First-principles data

Task: estimate the DFT (PBEsol) result for ScBN₂ in C2/m.
Answer: ΔHf -1.23 eV atom⁻¹

Task: estimate the PET-OMat-S (machine-learned potential) result for Ta₇Nb₇V₇C₁₂P₂ in R3 (far configuration).
Answer: defect pairing energy (negative when pairing is favourable) -0.428 eV

Task: estimate the HSE06 hybrid DFT result for a Mo substitutional on vanadium (site 1 of 4) in V₂O₃F₃ in P1 (on 1 of 12 sublattice sites).
Answer: calculated energy gap between occupied and unoccupied states 2.808 eV, total spin moment per cell 7 μ_B and maximum site-projected spin moment 0.807 μ_B

Task: estimate the r2SCAN meta-GGA result for the SrMgIrO₆ (11-20) surface in P312 (thickness t = 5.2 Å).
Answer: workfunction 6.05 eV

Q: What does r2SCAN meta-GGA give for neutral antisite Te on the Hf sublattice (11-fold site) in Hf₆PtTe₂ in P31m (27 atoms per supercell, pure elements as reference)?
A: The defect formation enthalpy ΔHf is 1.15 eV.

Q: What does DFT-LDA give for a Hg substitutional on In (site 1 of 2) in Pd₁₂CuIn₃ in P4/mmm (on 1 of 6 sublattice sites)?
A: The density of electronic states g(E) within roughly 0.4 eV on either side of the Fermi level is 0.856 states/eV per atom.

Q: What does r2SCAN meta-GGA give for a neutral In vacancy defect (site 1 of 5) in ordered In₀.₆₂₅Al₀.₃₇₅As in Pm (32 atoms per supercell, pure elements as reference) (remark: doubtful: it includes the strain energy of another functional's geometry)?
A: The defect formation enthalpy ΔHf is 3.70 eV.

Task: estimate the r2SCAN+D3(BJ) result for a two-dimensional crystal of NiSeS in R-3m (2-layer slab).
Answer: workfunction 5.14 eV

Task: estimate the DFT-LDA result for Y₂ScIn₂ in P4/mbm (remark: doubtful: it includes the strain energy of another functional's geometry).
Answer: ΔHf -0.47 eV atom⁻¹

Q: What does HSEsol give for the Pb₂SnSTe₂ (11-20) surface in P-3m1 (thickness t = 4.4 Å)?
A: The EA is 3.30 eV.

Task: estimate the MS0 result for a S substitutional on F in Na₂TiF₆ in P-31m (on 1 of 18 sublattice sites).
Answer: total spin moment per cell 1 μ_B and maximum site-projected spin moment 0.551 μ_B

Task: estimate the PET-MAD-S 1.6 (machine-learned potential) result for Y2RuIn3 in P63/mmc.
Answer: Hill shear modulus 49.82 GPa, VRH-averaged elastic modulus E 124.9 GPa, elastic modulus C11 130.8 GPa, elastic modulus C12 64.49 GPa, elastic modulus C13 49.25 GPa and elastic modulus C33 173.3 GPa